Simulation summary

At the r2SCAN level, molybdenum oxytrifluoride (P2_1/c, #14) shows a computed Eg of 1.90 eV.
According to r²SCAN+rVV10, CsZnBr3 (Pnma, #62) has a computed direct band gap of 4.09 eV.